## LiNbO3-type ZnTiO$_{3}$ [R3c], $\mathrm{H_{i}}$, at the allowed chemical potentials that minimize its formation energy
r²SCAN with HSE06 band edges results
formation energy with Fermi level in mid gap: 0.46 eV